hexagonal MoTiS4 in P-6m2, (0001) biaxial strain, ε = +3% | DFT (LDA) (remark: doubtful) | electronic density of states near the Fermi level (within about 0.2 eV) 0.296 states/eV per atom
MoReS4, sheet, -0.8% biaxial strain in its plane | LDA+SOC (remark: doubtful: the average over energy may be far from the value at the Fermi level itself, and can even change the other way) | electronic density of states near the Fermi level (within about 0.2 eV) 0.509 states/eV per atom
hexagonal NiAuO2 in P6_3/mmc, +3% strain along [1-100], no Poisson relaxation | DFT-PBEsol | electronic density of states near the Fermi level (within about 0.2 eV) 0.520 states/eV per atom | DOS spin polarization near EF 59.23 % | largest local magnetic moment (spin contribution) 0.673 μB | longitudinal stress in uniaxial tension (+) or compression (−) 6.107 GPa
W2MoN3 in P-6m2, -3% uniaxial strain along [1-100] | DFT (LDA) | electronic density of states near the Fermi level (within about 0.2 eV) 0.519 states/eV per atom | strain energy per atom 17.24 meV/atom | longitudinal stress in uniaxial tension (+) or compression (−) -18.73 GPa
orthorhombic WHfO5 in Amm2 | DFT-PBE | electronic density of states near the Fermi level (within about 0.2 eV) 0.082 states/eV per atom
orthorhombic Ru2LaLiO6 in Imm2 | DFT-PBEsol | electronic density of states near the Fermi level (within about 0.2 eV) 0.777 states/eV per atom | DOS spin polarization near EF 4.65 % | largest local magnetic moment (spin contribution) 0.391 μB
hexagonal ZnZrP in P-62m, +1.2% [0001] uniaxial strain | DFT-PBE | electronic density of states near the Fermi level (within about 0.2 eV) 0.572 states/eV per atom | strain energy per atom 0.745 meV/atom | longitudinal stress in uniaxial tension (+) or compression (−) 1.329 GPa
Si4CGe3 in Amm2, +3% uniaxial strain along [100], other dimensions held | DFT-PBE | electronic density of states near the Fermi level (within about 0.2 eV) 0.125 states/eV per atom
hexagonal CuBaP in P6_3/mmc | DFT-PBE | electronic density of states near the Fermi level (within about 0.2 eV) 0.142 states/eV per atom
InSbTe3 in C2, on the lattice of BiSbTe3 | DFT (LDA) | electronic density of states near the Fermi level (within about 0.2 eV) 0.365 states/eV per atom
RbGaCuAs2 in P-4m2 | DFT-PBEsol (remark: doubtful) | electronic density of states near the Fermi level (within about 0.2 eV) 0.194 states/eV per atom
orthorhombic Cu2SeCl2 in Pmmm | DFT (LDA) | electronic density of states near the Fermi level (within about 0.2 eV) 0.773 states/eV per atom
tetragonal NbTiSr2O6 in I4/m, (001) biaxial strain, ε = -3% | DFT-PBEsol | electronic density of states near the Fermi level (within about 0.2 eV) 0.214 states/eV per atom | strain energy per atom 24.43 meV/atom | average of the two in-plane principal stresses (tension taken as positive) -10.46 GPa
rhombohedral Sn2Cu3Pd3 in R-3m | DFT-PBEsol | electronic density of states near the Fermi level (within about 0.2 eV) 0.311 states/eV per atom
tetragonal Ge3C in P-4m2, (110) biaxial strain, ε = +2.4% | DFT-PBE | electronic density of states near the Fermi level (within about 0.2 eV) 0.098 states/eV per atom
hexagonal molybdenum mononitride in P6_3mc | DFT-PBE | electronic density of states near the Fermi level (within about 0.2 eV) 0.634 states/eV per atom
orthorhombic VGeSi in F222 | DFT-r2SCAN | electronic density of states near the Fermi level (within about 0.2 eV) 0.555 states/eV per atom
rhombohedral ordered Hf0.4Ti0.6N in R-3m, +2% [0001] uniaxial strain | WC | electronic density of states near the Fermi level (within about 0.2 eV) 0.392 states/eV per atom
monoclinic Nb2TaN3 in Cm | DFT-PBE | electronic density of states near the Fermi level (within about 0.2 eV) 0.082 states/eV per atom
cubic Fe4ZrSr in F-43m, in the ferromagnetic phase | RPBE | electronic density of states near the Fermi level (within about 0.2 eV) 1.049 states/eV per atom | DOS spin polarization near EF -52.74 % | largest local magnetic moment (spin contribution) 2.161 μB
monoclinic ordered Ta0.5Nb0.5WC2 in P2/m, +1% biaxial strain in (100), no Poisson relaxation | DFT-PBE | electronic density of states near the Fermi level (within about 0.2 eV) 0.426 states/eV per atom | strain energy per atom 5.033 meV/atom | average of the two in-plane principal stresses (tension taken as positive) 7.427 GPa
tetragonal Ni3Pd3CoMn in P-4m2, (100) biaxial strain, ε = +1.5% | PW91 | electronic density of states near the Fermi level (within about 0.2 eV) 1.039 states/eV per atom | DOS spin polarization near EF -61.66 % | largest local magnetic moment (spin contribution) 3.513 μB
trigonal ordered Sn0.25Ge0.625Si0.125 in P3m1, shear strain of +3.6% between the [0001] and [11-20] directions | DFT-PBE | electronic density of states near the Fermi level (within about 0.2 eV) 0.089 states/eV per atom
rhombohedral elemental bismuth, +1.5% biaxial strain in (0001), no Poisson relaxation | DFT-PBEsol (remark: doubtful: the k-mesh, or the interpolation on it, may be too coarse) | electronic density of states near the Fermi level (within about 0.2 eV) 0.046 states/eV per atom
TiMo7 in C2/m, -3% uniaxial strain along [001], other dimensions held | DFT (LDA) | electronic density of states near the Fermi level (within about 0.2 eV) 0.494 states/eV per atom | longitudinal stress in uniaxial tension (+) or compression (−) -13.89 GPa
hexagonal indium monoarsenide in P6_3/mmc | DFT-r2SCAN | electronic density of states near the Fermi level (within about 0.2 eV) 0.353 states/eV per atom | mean Fermi speed 7.304 10⁵ m/s | ΔE relative to the WZ phase 281.8 meV/atom
monoclinic Ni3PdGe2Si2 in Pm, (001) biaxial strain, ε = +2% | DFT-PBEsol | electronic density of states near the Fermi level (within about 0.2 eV) 0.318 states/eV per atom
cubic metallic silver in Im-3m | DFT-PBEsol (remark: doubtful) | electronic density of states near the Fermi level (within about 0.2 eV) 0.292 states/eV per atom
rhombohedral CoMgO2 in R-3m | DFT (LDA) | electronic density of states near the Fermi level (within about 0.2 eV) 0.674 states/eV per atom | mean Fermi speed 1.293 10⁵ m/s | DOS spin polarization near EF -99.99 % | largest local magnetic moment (spin contribution) 2.538 μB
trigonal palladium ditelluride in P-3m1, (0001) biaxial strain, ε = +1% | DFT-PBE | electronic density of states near the Fermi level (within about 0.2 eV) 0.504 states/eV per atom | strain energy per atom 1.527 meV/atom | average of the two in-plane principal stresses (tension taken as positive) 1.081 GPa
tetragonal Al3NiCuIr in P4mm | LDA (VWN) | electronic density of states near the Fermi level (within about 0.2 eV) 0.241 states/eV per atom
tetragonal NbHfSr2O6 in P4/mmm, in the unit cell of Sr2TiNbO6 | DFT-PBEsol | electronic density of states near the Fermi level (within about 0.2 eV) 0.196 states/eV per atom